With PET-MAD-S 1.6 (machine-learned potential), we obtain for IrInS4 in P2/m (on the lattice of IrAuS4) a shear modulus (Hill average) of 37.83 GPa, a Young's modulus (Hill average) of 92.50 GPa, a Poisson's ratio (Hill average) of 0.223, a longitudinal speed of sound in a polycrystal of 4.077 km/s, a transverse speed of sound in a polycrystal of 2.436 km/s and an elastic Debye temperature of 301.4 K.